reaction of H₂O₂ with Si(OH)₃(SbH₂) in water to give H₂O and Si(OH)₃(OSbH₂), undissociated molecules at 1 mol/L in pure water, no explicit solvent by DLPNO-CCSD(T)/CBS//B3LYP-D4 plus ωB97M-V/SMD solvation (remark: checked against only a few measurements) => free-energy change ΔG from reactants to products at 25 °C -444.3 kJ/mol
reaction of CH₃C(O)OOH with Si(OH)₃(SiH₂F) in water to give CH₃COOH and Si(OH)₃(OSiH₂F), undissociated molecules at 1 mol/L in pure water, no explicit solvent by r2SCAN-D4/SMD//B3LYP-D4 (remark: checked against only a few measurements) => free-energy change ΔG from reactants to products at 25 °C -567.3 kJ/mol
reaction of CH₃C(O)OOH with Si(OH)₃(SiH₂PH₂) in water to give CH₃COOH and Si(OH)₃(OSiH₂PH₂), undissociated molecules at 1 mol/L in pure water, no explicit solvent by LC-ωPBE-D3(BJ)/SMD//B3LYP-D4 (remark: checked against only a few measurements) => free-energy change ΔG from reactants to products at 25 °C -543.6 kJ/mol
the aqueous reaction HF + SiH2(NH2)2 → SiHF(NH2)2 + H2, undissociated molecules at 1 mol/L in pure water, no explicit solvent by LC-ωPBE-D3(BJ)/SMD//B3LYP-D4 (remark: checked against only a few measurements; the continuum hydrates HF too weakly) => free-energy change ΔG from reactants to products at 25 °C -127.2 kJ/mol
aqueous conversion of CH₃C(O)OOH + SiF₃(Ge(SiH₃)₃) into CH₃COOH + SiF₃(OGe(SiH₃)₃), undissociated molecules at 1 mol/L in pure water, no explicit solvent by ωB97M-V/SMD//B3LYP-D4 (remark: checked against only a few measurements) => free-energy change ΔG from reactants to products at 25 °C -445.1 kJ/mol, electronic energy change of the reaction -450.1 kJ/mol
aqueous conversion of CH₃C(O)OOH + Si(OH)₃(Ge(GeH₃)₃) into CH₃COOH + Si(OH)₃(OGe(GeH₃)₃), undissociated molecules at 1 mol/L in pure water, no explicit solvent by r2SCAN-D4/SMD//B3LYP-D4 (remark: checked against only a few measurements) => free-energy change ΔG from reactants to products at 25 °C -436.4 kJ/mol
aqueous reaction CH3C(O)OOH + H10Si5 (SMILES [SiH2]1[SiH2][SiH2][SiH2][SiH2]1) → CH3COOH + H10OSi5 (SMILES O1[SiH2][SiH2][SiH2][SiH2][SiH2]1), undissociated molecules at 1 mol/L in pure water, no explicit solvent by ωB97M-V/SMD//B3LYP-D4 (remark: checked against only a few measurements) => free-energy change ΔG from reactants to products at 25 °C -490.8 kJ/mol, electronic energy change of the reaction -500.8 kJ/mol
process HF + Ti(OH)₃(OTiF₂(OH)) → TiF₃(OH) + Ti(OH)₄ in the aqueous phase, undissociated molecules at 1 mol/L in pure water, no explicit solvent by ωB97M-V/C-PCM//B3LYP-D4 (remark: checked against only a few measurements) => free-energy change ΔG from reactants to products at 25 °C -19.6 kJ/mol
reaction of SiH₃(CH₃) with H₂O₂ in water to give SiH₂(OH)(CH₃) and H₂O, undissociated molecules at 1 mol/L in pure water, no explicit solvent by PBE0-D3(BJ)/SMD//B3LYP-D4 (remark: checked against only a few measurements) => free-energy change ΔG from reactants to products at 25 °C -416.5 kJ/mol
H₃PO₄ + Si(OH)₃(OIn(OH)₂(H₂O)) → P(O)(OH)₂(OIn(OH)₂(H₂O)) + Si(OH)₄ (in aqueous solution), undissociated molecules at 1 mol/L in pure water, no explicit solvent by LC-ωPBE-D3(BJ)/SMD//B3LYP-D4 (remark: checked against only a few measurements) => free-energy change ΔG from reactants to products at 25 °C -31.8 kJ/mol
reaction of Br₂ with AlCl₂(NH₂)(H₂O) in water to give NH₂Br and AlBrCl₂(H₂O), undissociated molecules at 1 mol/L in pure water, no explicit solvent by LC-ωPBE-D3(BJ)/SMD//B3LYP-D4 (remark: checked against only a few measurements) => free-energy change ΔG from reactants to products at 25 °C 54.9 kJ/mol